Computed values

Task: estimate the AM05 result for zinc-blende BeSe (F-43m).
Answer: hole effective mass (harmonic mean over directions) 0.355 m0

Task: estimate the r2SCAN meta-GGA result for ordered In0.25Al0.75Sb0.5As0.5 (P-4m2).
Answer: hole effective mass (harmonic mean over directions) 0.188 m0

Task: estimate the mBJ result for alpha-quartz SiO2 (P3121) (+2% biaxial strain in the (0001) plane, other dimensions held) (remark: doubtful).
Answer: hole effective mass (harmonic mean over directions) 4.308 m0

Task: estimate the r2SCAN meta-GGA result for B1 barium sulphide (+1% biaxial strain in the (001) plane, other dimensions held).
Answer: hole effective mass (harmonic mean over directions) 0.636 m0, strain energy 2.083 meV per atom and avg. in-plane stress (+ = tension) 1.105 GPa

Q: What does DFT (PBEsol) give for ordered In0.5Al0.5P0.5As0.5 (Pmm2)?
A: The hole effective mass (harmonic mean over directions) is 0.176 m0, the Hill-averaged shear modulus G_H is 35.02 GPa, the Hill-averaged Young's modulus is 90.04 GPa, the Poisson's ratio (Voigt–Reuss–Hill average) is 0.286 and the Vickers hardness (empirical model) is 5.287 GPa.

Q: What does SCAN give for cubic CsGeBr3 (Pm-3m) (on the lattice of CsCdBr3)?
A: The hole effective mass (harmonic mean over directions) is 0.059 m0.

Q: What does PW91 give for ordered Ga0.5Al0.5P (P-4m2)?
A: The hole effective mass (harmonic mean over directions) is 0.270 m0.

Q: What does r2SCAN meta-GGA give for ordered Sc0.5Ga0.5N (P3m1)?
A: The hole effective mass (harmonic mean over directions) is 2.446 m0.

Task: estimate the DFT (PBEsol) result for ordered Cd0.5Zn0.5S (P63mc).
Answer: hole effective mass (harmonic mean over directions) 0.371 m0

Task: estimate the DFT (PBEsol) result for 2H-LiNbS2 (P63/mmc) (at 12 GPa).
Answer: hole effective mass (harmonic mean over directions) 0.506 m0

Q: What does revTPSS give for cooperite (platinum monosulfide) (-2.25% uniaxial strain along [001], other dimensions held) (remark: doubtful)?
A: The hole effective mass (harmonic mean over directions) is 0.329 m0.

Q: What does MS2 give for ReO3-type scandium trifluoride (remark: doubtful)?
A: The hole effective mass (harmonic mean over directions) is 3.748 m0.